Relaxed structures from a DFT study of an Al vacancy near the interface of SiO2 on the polar faces of Al0.25Ga0.75N

They can include metastable forms and reference structures, such as a clean host or a free molecule. Learned potentials proposed many of the starting structures, and made any amorphous part.

A periodic cell (Al19Ga59H6N75O73Si33, charge +1), relaxed in r2SCAN:
265
Lattice="11.4786 0 0 -0.4415 11.4701 0 0.8757 -0.6175 24.9292" pbc="T T T"
N 8.513 7.168 0.502
N 2.332 8.831 0.457
N 4.652 11.059 0.593
N 9.435 4.15 0.683
N 6.265 4.892 0.747
N 3.321 5.713 0.732
N 0.188 6.441 0.71
N 5.441 7.932 0.695
N 1.064 3.392 0.846
N 10.786 9.558 0.849
N 1.918 0.416 0.87
N 10.408 1.127 0.925
N 7.258 1.901 0.866
N 4.161 2.687 0.944
N 7.813 10.326 0.862
Ga 8.06 5.396 1.248
Ga 10.32 7.708 1.226
Ga 4.121 9.299 1.226
Ga 3.778 0.842 1.318
Ga 11.185 4.695 1.337
Ga 1.947 7.033 1.272
Ga 7.241 8.512 1.309
Al 1.087 10.063 1.278
Ga 6.819 0.085 1.353
Ga 9.05 2.387 1.398
Ga 2.816 3.968 1.422
Al 5.048 6.175 1.38
Al 9.521 10.853 1.432
Al 0.627 1.655 1.45
Ga 5.938 3.167 1.486
N 8.079 5.448 3.238
N 10.315 7.726 3.211
N 4.146 9.234 3.235
N 1.145 9.988 3.206
N 6.808 0.095 3.309
N 3.769 0.858 3.297
N 0.666 1.652 3.319
N 9.02 2.41 3.347
N 11.213 4.695 3.287
N 5.046 6.229 3.285
N 2.011 7.027 3.265
N 7.193 8.486 3.268
N 9.491 10.802 3.309
N 5.949 3.212 3.401
N 2.846 4.001 3.357
Ga 1.986 0.334 3.87
Ga 10.369 1.13 3.926
Ga 4.163 2.665 3.936
Ga 1.072 3.442 3.946
Ga 9.437 4.215 3.922
Al 6.364 4.982 3.904
Al 3.298 5.756 3.896
Ga 0.204 6.488 3.87
Ga 8.559 7.221 3.876
Al 5.455 7.999 3.879
Al 2.429 8.773 3.901
Ga 10.826 9.504 3.857
Ga 7.706 10.282 3.891
Ga 4.611 11.019 3.939
Ga 7.253 1.886 3.952
N 1.978 0.355 5.819
N 6.388 4.981 5.798
N 3.271 5.77 5.795
N 0.233 6.463 5.85
N 8.586 7.242 5.833
N 5.451 8.045 5.818
N 2.464 8.76 5.843
N 10.822 9.518 5.811
N 7.681 10.325 5.847
N 10.372 1.122 5.867
N 7.25 1.863 5.889
N 4.166 2.677 5.878
N 1.043 3.456 5.883
N 9.499 4.225 5.876
N 4.648 11.014 5.92
Al 6.833 0.109 6.447
Al 1.975 6.999 6.411
Ga 9.483 10.788 6.439
Ga 3.735 0.871 6.454
Ga 0.668 1.637 6.481
Ga 9.038 2.411 6.453
Ga 5.953 3.204 6.474
Ga 2.829 3.982 6.454
Al 11.238 4.714 6.461
Ga 8.132 5.468 6.513
Ga 5.056 6.245 6.485
Ga 10.358 7.75 6.461
Ga 7.232 8.515 6.45
Ga 1.098 10.049 6.454
Al 4.192 9.269 6.58
N 6.868 0.145 8.337
N 1.981 6.976 8.31
N 7.475 8.552 8.341
N 3.693 0.965 8.401
N 0.711 1.592 8.428
N 9.056 2.403 8.377
N 5.94 3.224 8.432
N 2.843 3.94 8.395
N 11.252 4.687 8.355
N 5.067 5.983 8.394
N 10.371 7.777 8.421
N 1.077 10.132 8.422
N 9.52 10.797 8.381
N 8.111 5.444 8.476
N 4.141 9.359 8.516
Al 4.172 2.723 8.937
Ga 2.336 8.773 8.919
Ga 4.636 11.198 8.919
Ga 10.381 1.123 8.994
Ga 7.301 1.925 9.027
Ga 9.496 4.175 9.027
Ga 0.212 6.464 8.987
Ga 7.733 10.311 9.006
Al 2.016 0.385 9.087
Ga 1.086 3.399 9.057
Ga 3.317 5.717 9.059
Ga 8.597 7.219 9.114
Ga 10.824 9.554 9.113
Al 6.414 4.944 9.165
Al 4.334 9.173 10.605
N 4.153 2.718 10.771
N 10.371 1.118 10.893
N 9.526 4.102 10.943
N 0.293 6.505 10.911
N 2.514 8.712 10.878
N 7.791 10.279 10.916
N 4.663 11.034 10.882
N 2.071 0.386 11.029
N 7.334 1.911 10.971
N 1.055 3.307 11.008
N 3.285 5.722 11.034
N 8.667 7.217 11.047
N 6.398 4.898 11.114
N 10.92 9.58 11.097
N 5.565 7.952 11.25
Al 2.014 7.006 11.309
Ga 6.867 0.093 11.497
Ga 3.897 0.955 11.511
Al 0.623 1.524 11.608
Al 9.09 2.366 11.579
Ga 5.88 3.051 11.591
Ga 2.833 3.886 11.642
Ga 11.287 4.687 11.551
Ga 9.522 10.828 11.583
Ga 8.229 5.392 11.66
Ga 10.438 7.751 11.742
Ga 7.342 8.516 11.685
Ga 1.298 10.043 11.736
Ga 5.058 6.188 11.845
O 5.062 1.922 13.004
O 11.708 0.942 13.207
H 2.839 3.792 13.17
O 6.971 -0.076 13.262
O 9.328 2.129 13.27
O 11.404 5.176 13.291
H 10.575 7.828 13.281
O 8.711 5.217 13.379
O 7.635 8.9 13.448
O 1.793 9.736 13.454
O 4.962 5.97 13.661
O 9.072 11.036 13.808
Si 10.296 1.068 14
Si 7.473 10.382 14.061
Si 10.089 5.237 14.215
O 3.21 7.715 14.454
Si 5.161 2.256 14.62
O 6.345 3.395 14.71
Si 2.736 9.264 14.668
O 4.098 10.163 14.717
Si 4.051 6.4 14.934
O 3.694 2.752 15.097
O 10.155 4.004 15.238
O 2.914 5.258 15.224
O 10.061 6.565 15.169
O 5.549 0.994 15.531
O 10.61 1.454 15.532
O 6.707 10.351 15.502
O 1.123 3.232 15.704
Si 5.158 10.858 15.738
Si 2.652 3.768 15.814
O 7.691 5.618 15.82
Si 7.054 4.105 16.003
Si 11.042 2.946 16.051
O 1.962 9.363 16.078
O 4.923 6.648 16.323
Si 8.884 6.678 16.267
O 8.587 8.272 16.494
O 10.905 9.603 16.649
O 8.075 3.056 16.687
O 5.833 4.318 17.05
O 4.658 10.498 17.232
Si 0.907 9.31 17.282
Si 9.441 9.389 17.325
O 2.95 3.796 17.377
O 8.581 10.752 17.538
O 10.546 3.058 17.6
Si 5.495 5.798 17.625
O 9.383 6.165 17.721
Si 8.969 2.97 18.048
O 0.944 7.852 18.019
O 6.84 6.293 18.442
O 1.314 10.471 18.358
O 4.326 5.631 18.72
O 8.723 1.578 18.805
Si 3.084 4.585 18.761
O 9.816 8.932 18.84
Si 4.799 10.954 18.781
Si 8.367 0.012 18.856
Si 8.338 5.775 18.901
O 6.792 -0.175 18.977
O 4.4 0.856 19.042
O 8.47 4.16 19.045
O 1.767 5.477 19.048
Si 1.312 6.999 19.356
O 4.335 9.713 19.74
O 3.356 3.384 19.794
Si 1.592 -0.41 19.866
O 2.054 1.132 20.041
Si 3.544 1.805 20.056
O 2.542 7.757 20.079
Si 9.844 9.848 20.188
O 8.54 10.788 20.191
O 8.818 6.477 20.271
O 11.504 6.846 20.342
O 11.091 10.867 20.302
Si 3.208 9.079 20.725
O 2.066 10.215 20.897
Si 10.089 7.111 21.055
O 9.896 8.703 21.312
O 4.363 1.845 21.45
O 5.855 -0.266 22.063
O 3.661 8.661 22.242
Si 5.272 1.142 22.555
O 10.057 6.443 22.561
O 5.363 4.164 23.243
O 6.155 8.63 23.163
O 6.461 1.935 23.338
O 11.497 4.283 23.277
O 1.579 7.306 23.256
O 10.232 1.903 23.385
O 8.803 4.087 23.387
O 2.772 4.68 23.36
O 7.398 6.233 23.416
O 1.585 0.869 23.5
O 4.693 6.595 23.544
Ga 6.046 10.367 23.528
O 8.232 -0.567 23.579
O 8.722 8.317 23.614
Si 2.729 8.37 23.555
O 10.366 10.328 23.628
O 4.172 0.621 23.707
Ga 7.044 3.719 23.718
Ga 1.214 5.567 23.675
Si 8.952 6.731 23.698
O 2.026 9.847 23.706
Si 10.238 3.451 23.791
Si 6.159 7.231 23.846
Ga 11.317 0.575 23.864
Si 4.221 5.063 23.858
Si 2.754 -0.067 24.034
Si 8.89 9.849 24.014
H 1.968 2.767 24.749
H 8.105 1.248 24.769
H 11.611 9.034 24.757
H 5.12 2.104 24.858

A periodic cell (Al19Ga59H6N75O73Si33, charge +2, net moment 1 μB), relaxed in r2SCAN:
265
Lattice="11.4786 0 0 -0.4415 11.4701 0 0.8757 -0.6175 24.9292" pbc="T T T"
N 2.317 8.82 0.446
N 8.512 7.155 0.485
N 4.643 11.049 0.587
N 9.419 4.14 0.691
N 3.31 5.7 0.724
N 0.173 6.429 0.701
N 5.439 7.918 0.685
N 1.051 3.383 0.849
N 6.256 4.878 0.754
N 10.771 9.55 0.841
N 7.805 10.319 0.847
N 1.9 0.406 0.873
N 10.393 1.124 0.931
N 7.241 1.891 0.876
N 4.154 2.681 0.959
Ga 8.047 5.391 1.239
Ga 1.933 7.017 1.241
Ga 10.31 7.699 1.21
Ga 4.111 9.287 1.19
Ga 6.809 0.071 1.338
Ga 3.765 0.833 1.295
Ga 11.169 4.686 1.328
Ga 7.247 8.506 1.27
Al 1.07 10.056 1.258
Al 0.612 1.646 1.45
Ga 9.031 2.377 1.4
Ga 2.803 3.957 1.415
Al 5.036 6.16 1.361
Al 9.509 10.847 1.423
Ga 5.928 3.157 1.5
N 8.053 5.447 3.248
N 1.985 7.005 3.241
N 10.301 7.72 3.205
N 7.202 8.487 3.231
N 4.132 9.216 3.224
N 1.126 9.981 3.191
N 6.792 0.082 3.311
N 3.752 0.845 3.295
N 0.65 1.641 3.324
N 11.186 4.681 3.288
N 5.026 6.218 3.278
N 9.476 10.795 3.307
N 8.989 2.399 3.36
N 5.928 3.201 3.426
N 2.827 3.984 3.361
Ga 0.18 6.475 3.848
Al 5.478 7.993 3.802
Al 2.397 8.75 3.842
Ga 10.811 9.499 3.841
Ga 1.971 0.323 3.861
Ga 10.348 1.125 3.917
Ga 4.14 2.644 3.938
Ga 1.048 3.431 3.936
Ga 9.407 4.207 3.914
Al 6.339 4.973 3.901
Al 3.269 5.743 3.865
Ga 8.545 7.223 3.862
Ga 7.695 10.274 3.879
Ga 4.594 11.008 3.902
Ga 7.226 1.867 3.967
N 5.522 8.045 5.737
N 1.968 0.339 5.827
N 6.327 4.994 5.826
N 3.236 5.761 5.783
N 0.202 6.449 5.842
N 8.569 7.257 5.837
N 2.426 8.721 5.788
N 10.817 9.52 5.806
N 10.345 1.13 5.865
N 7.194 1.837 5.925
N 4.134 2.642 5.901
N 1.013 3.45 5.884
N 9.443 4.225 5.88
N 7.67 10.335 5.856
N 4.614 10.962 5.922
Al 4.173 9.179 6.328
Ga 8.994 2.403 6.443
Ga 2.799 3.959 6.429
Al 11.192 4.702 6.439
Ga 5.003 6.295 6.352
Al 1.93 6.978 6.389
Ga 10.348 7.754 6.441
Ga 1.098 10.032 6.433
Ga 9.482 10.798 6.428
Al 6.786 0.072 6.476
Ga 3.727 0.824 6.474
Ga 0.645 1.625 6.464
Ga 5.911 3.201 6.484
Ga 8.092 5.488 6.496
Ga 7.281 8.548 6.487
N 11.184 4.68 8.336
N 1.923 6.959 8.312
N 4.315 8.825 8.299
N 6.793 0.04 8.387
N 3.734 0.85 8.448
N 0.686 1.574 8.421
N 8.98 2.408 8.372
N 2.84 3.937 8.385
N 5.005 6.587 8.412
N 10.316 7.801 8.401
N 1.149 10.091 8.424
N 9.487 10.782 8.373
N 5.876 3.309 8.458
N 8.008 5.546 8.464
Al 4.146 2.685 8.946
N 4.916 7.821 8.941
Ga 7.718 10.155 8.941
Ga 10.322 1.117 8.971
Ga 7.225 1.918 9.021
Ga 1.023 3.39 9.036
Ga 9.407 4.201 9.007
Ga 0.097 6.463 8.966
Ga 2.3 8.697 9.01
Al 2.001 0.376 9.072
Ga 3.137 5.675 9.094
Ga 8.509 7.365 9.055
Ga 10.813 9.563 9.08
Ga 4.628 11.047 9.099
Al 6.35 5.024 9.191
N 4.085 2.739 10.776
N 10.296 1.126 10.873
N 9.421 4.127 10.913
N 0.164 6.509 10.882
N 2.387 8.69 10.918
N 7.689 10.244 10.877
N 2.011 0.406 11.018
N 7.247 1.914 10.968
N 0.988 3.325 10.978
N 3.207 5.738 11.038
N 8.511 7.285 11.005
N 4.532 10.996 11.038
N 6.296 4.973 11.116
N 10.842 9.599 11.079
Al 1.869 6.962 11.317
Ga 6.819 0.092 11.502
Al 9.021 2.385 11.548
Ga 11.188 4.682 11.537
Ga 9.427 10.84 11.548
Ga 3.819 1.024 11.56
Al 0.549 1.552 11.565
Ga 5.817 3.084 11.587
Ga 8.17 5.442 11.65
Ga 1.172 10.087 11.638
Ga 2.74 3.88 11.672
Ga 10.324 7.766 11.739
N 5.319 8.1 11.816
Ga 7.25 8.552 11.782
Al 3.898 9.392 11.846
Ga 4.952 6.171 11.952
O 5.036 1.953 13.018
O 11.717 0.98 13.18
O 9.315 2.168 13.233
H 2.788 3.814 13.189
O 2.598 9.814 13.166
O 6.942 -0.123 13.262
O 11.408 5.173 13.262
O 8.723 5.316 13.348
H 10.496 7.863 13.257
O 7.66 8.92 13.519
O 4.914 5.851 13.738
O 9.09 11.078 13.711
Si 10.297 1.119 13.96
Si 7.527 10.422 14.073
Si 10.097 5.265 14.197
O 3.252 7.682 14.511
Si 5.172 2.283 14.642
O 6.385 3.386 14.727
Si 2.984 9.264 14.721
O 4.403 9.998 14.886
Si 4.057 6.337 15.023
O 3.71 2.781 15.114
O 10.146 4.007 15.198
O 10.099 6.569 15.183
O 2.878 5.265 15.341
O 5.542 1.001 15.531
O 10.594 1.47 15.499
O 6.907 10.515 15.571
O 1.124 3.218 15.708
O 7.733 5.608 15.841
Si 2.647 3.746 15.87
O 1.906 9.507 15.878
Si 5.343 10.911 15.855
Si 11.033 2.963 16.03
Si 7.095 4.097 16.028
Si 8.927 6.677 16.284
O 4.957 6.643 16.367
O 8.624 8.274 16.518
O 10.923 9.639 16.647
O 8.095 3.037 16.726
O 5.862 4.312 17.061
Si 0.952 9.369 17.209
O 4.827 10.564 17.331
O 2.964 3.719 17.429
Si 9.472 9.391 17.356
O 10.572 3.082 17.583
O 8.621 10.751 17.617
Si 5.538 5.782 17.664
O 9.426 6.164 17.735
O 1.057 7.902 17.925
Si 9.013 2.977 18.078
O 1.415 10.511 18.278
O 6.879 6.285 18.468
O 4.357 5.609 18.738
Si 3.104 4.577 18.777
Si 8.452 0.032 18.945
O 8.825 1.591 18.859
Si 8.385 5.781 18.921
O 9.875 8.911 18.854
Si 4.9 10.999 18.896
O 1.797 5.508 18.98
O 6.879 -0.11 19.126
O 4.471 0.884 19.121
O 8.515 4.168 19.071
Si 1.362 7.035 19.289
Si 1.669 -0.39 19.803
O 4.422 9.711 19.776
O 3.373 3.419 19.855
O 2.091 1.157 20.003
O 2.587 7.783 20.031
Si 3.573 1.838 20.101
Si 9.931 9.839 20.197
O 11.173 10.861 20.226
O 8.866 6.5 20.28
O 11.549 6.875 20.272
O 8.636 10.786 20.26
Si 3.256 9.084 20.717
O 2.132 10.241 20.846
Si 10.158 7.117 21.045
O 10.004 8.707 21.331
O 4.345 1.875 21.518
O 5.815 -0.267 22.065
O 3.657 8.646 22.24
Si 5.271 1.142 22.59
O 10.101 6.437 22.55
O 5.365 4.158 23.239
O 1.563 7.3 23.248
O 6.162 8.622 23.157
O 11.497 4.256 23.287
O 6.468 1.912 23.381
O 10.205 1.894 23.394
O 8.798 4.096 23.396
O 2.766 4.68 23.35
O 7.408 6.231 23.396
O 1.576 0.871 23.504
O 4.693 6.589 23.54
Si 2.714 8.364 23.542
Ga 6.046 10.362 23.499
O 8.229 -0.574 23.57
O 8.743 8.307 23.596
O 10.368 10.329 23.628
O 4.167 0.619 23.745
Ga 7.037 3.694 23.716
Ga 1.203 5.557 23.661
Si 8.967 6.717 23.669
O 2.018 9.845 23.696
Si 10.225 3.442 23.795
Si 4.219 5.054 23.841
Si 6.163 7.218 23.828
Ga 11.306 0.578 23.865
Si 2.743 -0.069 24.034
Si 8.89 9.842 23.996
H 11.59 9.029 24.748
H 8.077 1.249 24.778
H 1.954 2.755 24.752
H 5.131 2.106 24.874

A periodic cell (Al19Ga59H6N75O73Si33, charge +2, net moment 1 μB), relaxed in r2SCAN:
265
Lattice="11.4786 0 0 -0.4415 11.4701 0 0.8757 -0.6175 24.9292" pbc="T T T"
N 2.283 8.827 0.43
N 8.489 7.158 0.486
N 4.621 11.06 0.562
N 9.402 4.14 0.684
N 6.237 4.88 0.743
N 3.284 5.708 0.713
N 0.15 6.435 0.695
N 5.414 7.923 0.674
N 1.029 3.383 0.847
N 10.742 9.549 0.842
N 7.781 10.316 0.84
N 1.872 0.406 0.86
N 10.371 1.119 0.93
N 7.222 1.894 0.863
N 4.127 2.693 0.945
Ga 8.028 5.389 1.228
Ga 1.91 7.024 1.239
Ga 10.286 7.7 1.213
Ga 4.076 9.301 1.165
Ga 6.786 0.074 1.321
Ga 3.737 0.842 1.274
Ga 11.151 4.689 1.321
Al 5.012 6.16 1.345
Ga 7.218 8.505 1.269
Al 1.04 10.06 1.258
Al 0.59 1.645 1.448
Ga 9.011 2.376 1.391
Ga 2.779 3.967 1.412
Al 9.48 10.844 1.426
Ga 5.905 3.157 1.484
N 8.042 5.437 3.235
N 1.962 7.012 3.244
N 10.27 7.716 3.212
N 7.159 8.48 3.238
N 4.077 9.246 3.167
N 1.083 9.987 3.187
N 6.773 0.087 3.292
N 3.716 0.861 3.266
N 0.624 1.639 3.322
N 8.973 2.395 3.348
N 11.173 4.685 3.281
N 5 6.213 3.259
N 9.437 10.787 3.315
N 5.908 3.2 3.41
N 2.805 3.995 3.36
Al 5.39 8.014 3.755
Al 2.366 8.767 3.847
Ga 10.781 9.496 3.85
Ga 1.949 0.321 3.863
Ga 10.324 1.117 3.912
Ga 4.119 2.647 3.925
Ga 1.03 3.429 3.929
Ga 9.401 4.196 3.902
Al 6.326 4.971 3.878
Al 3.249 5.751 3.865
Ga 0.159 6.478 3.854
Ga 8.513 7.209 3.853
Ga 7.652 10.273 3.876
Ga 4.561 11.029 3.88
Ga 7.209 1.87 3.952
N 5.348 8.087 5.645
N 1.942 0.334 5.827
N 6.342 4.988 5.804
N 3.231 5.772 5.808
N 8.508 7.23 5.849
N 2.374 8.746 5.774
N 10.766 9.506 5.818
N 4.595 11.041 5.846
N 10.321 1.096 5.864
N 7.194 1.848 5.91
N 4.121 2.661 5.885
N 1.008 3.441 5.877
N 9.468 4.191 5.865
N 0.177 6.452 5.856
N 7.604 10.293 5.898
Ga 5.017 6.323 6.291
Ga 7.092 8.481 6.301
Ga 0.625 1.613 6.447
Ga 8.992 2.382 6.444
Ga 2.793 3.963 6.416
Al 11.203 4.693 6.442
Al 1.917 7.013 6.389
Ga 10.291 7.744 6.443
Al 4.097 9.301 6.432
Ga 9.429 10.767 6.421
Al 6.74 0.095 6.457
Ga 3.702 0.846 6.481
Ga 5.897 3.202 6.461
Ga 8.123 5.422 6.495
Ga 1.054 10.027 6.465
N 5.921 6.635 8.196
N 6.763 7.553 8.168
N 11.242 4.664 8.345
N 1.913 6.998 8.313
N 4.081 9.348 8.272
N 6.736 0.142 8.379
N 3.68 0.932 8.448
N 0.666 1.572 8.411
N 9.001 2.34 8.38
N 5.874 3.302 8.447
N 2.842 3.938 8.377
N 10.228 7.772 8.418
N 1.035 10.086 8.449
N 9.442 10.749 8.379
N 8.185 5.314 8.479
Ga 2.443 8.798 8.95
Al 1.975 0.359 9.044
Ga 10.356 1.099 8.984
Ga 7.208 1.963 9.027
Al 4.141 2.695 8.955
Ga 1.039 3.36 9.041
Ga 9.521 4.082 9.041
Ga 0.093 6.477 8.958
Ga 4.527 10.996 9.032
Ga 2.942 5.638 9.123
Ga 10.778 9.528 9.111
Ga 7.722 10.632 9.103
Al 6.505 4.918 9.199
Ga 8.569 7.085 9.16
N 4.093 2.754 10.794
N 10.3 1.098 10.891
N 0.17 6.502 10.883
N 2.381 8.713 10.91
N 7.674 10.273 10.927
N 1.989 0.399 11.001
N 7.258 1.921 10.981
N 1.012 3.313 10.99
N 9.465 4.089 10.957
N 3.213 5.76 11.012
N 4.52 11.027 11.046
N 6.331 4.952 11.122
N 8.521 7.238 11.066
N 10.815 9.575 11.112
Al 1.872 7.008 11.292
Ga 3.794 1.015 11.506
Ga 6.749 0.128 11.559
Al 0.557 1.54 11.574
Al 9.032 2.358 11.582
Ga 5.822 3.079 11.62
Ga 11.221 4.675 11.562
Ga 1.166 10.074 11.608
Ga 9.446 10.829 11.636
Ga 2.757 3.88 11.687
Ga 8.196 5.388 11.712
Ga 10.34 7.744 11.782
N 5.319 8.108 11.775
Ga 7.249 8.539 11.77
Al 3.885 9.415 11.825
Ga 4.975 6.169 11.919
O 5.086 1.98 13.04
O 11.73 0.978 13.194
H 2.813 3.905 13.203
O 2.616 9.816 13.175
O 6.98 -0.091 13.303
O 9.318 2.137 13.269
O 11.44 5.171 13.283
H 10.515 7.833 13.297
O 8.751 5.274 13.401
O 7.665 8.925 13.499
O 4.939 5.882 13.711
O 9.122 11.055 13.733
Si 10.322 1.111 13.993
Si 7.541 10.416 14.091
Si 10.138 5.249 14.232
O 3.284 7.694 14.537
Si 5.217 2.293 14.661
Si 3.003 9.277 14.725
O 6.42 3.406 14.759
O 4.418 10.019 14.901
Si 4.09 6.344 15.017
O 3.747 2.776 15.127
O 10.195 3.989 15.225
O 10.135 6.557 15.211
O 2.917 5.259 15.321
O 10.632 1.454 15.529
O 5.595 1.011 15.55
O 6.925 10.488 15.588
O 1.167 3.203 15.728
Si 2.686 3.747 15.874
O 7.769 5.608 15.874
O 1.919 9.516 15.879
Si 5.365 10.916 15.873
Si 11.078 2.947 16.062
Si 7.133 4.097 16.064
Si 8.961 6.677 16.31
O 4.999 6.622 16.36
O 8.651 8.275 16.526
O 8.139 3.034 16.749
O 10.934 9.656 16.652
O 5.906 4.304 17.104
Si 0.966 9.382 17.21
O 4.849 10.574 17.349
O 3.007 3.747 17.431
Si 9.488 9.399 17.368
O 10.613 3.071 17.612
O 8.629 10.752 17.634
Si 5.571 5.783 17.677
O 9.461 6.174 17.763
O 1.062 7.916 17.929
Si 9.051 2.975 18.105
O 1.428 10.527 18.275
O 6.91 6.293 18.482
O 4.384 5.633 18.748
Si 3.129 4.601 18.782
Si 5.355 -0.456 18.912
O 8.858 1.59 18.886
Si 8.413 5.787 18.942
O 9.893 8.916 18.863
Si 8.467 0.035 18.966
O 1.819 5.528 18.974
O 6.891 -0.088 19.145
O 4.481 0.898 19.127
O 8.551 4.173 19.089
Si 1.373 7.049 19.292
Si 1.676 -0.369 19.798
O 4.434 9.724 19.787
O 3.386 3.439 19.857
O 2.093 1.18 19.988
O 2.592 7.805 20.033
Si 3.576 1.855 20.099
Si 9.95 9.842 20.207
O 11.181 10.879 20.22
O 8.882 6.51 20.301
O 11.564 6.869 20.279
O 8.644 10.775 20.277
Si 3.261 9.104 20.724
O 2.142 10.268 20.843
Si 10.179 7.122 21.062
O 10.04 8.713 21.341
O 4.334 1.889 21.522
O 5.799 -0.259 22.057
O 3.643 8.662 22.25
Si 5.254 1.145 22.591
O 10.109 6.441 22.566
O 6.154 8.622 23.142
O 5.344 4.157 23.237
O 1.538 7.303 23.23
O 11.485 4.248 23.282
O 2.745 4.69 23.337
O 6.452 1.915 23.38
O 10.182 1.891 23.391
O 8.783 4.098 23.388
O 7.397 6.232 23.389
O 1.552 0.882 23.495
O 4.681 6.59 23.527
Si 2.679 8.373 23.537
Ga 6.028 10.363 23.489
O 8.213 -0.574 23.562
O 8.73 8.308 23.582
O 10.35 10.329 23.623
O 4.142 0.618 23.736
Ga 7.02 3.699 23.708
Ga 1.18 5.561 23.654
Si 8.955 6.719 23.668
O 1.976 9.851 23.679
Si 10.209 3.44 23.789
Si 4.198 5.059 23.831
Si 6.149 7.22 23.816
Ga 11.286 0.577 23.863
Si 2.714 -0.066 24.022
Si 8.872 9.841 23.989
H 1.934 2.751 24.75
H 11.557 9.029 24.75
H 8.06 1.254 24.765
H 5.101 2.128 24.86
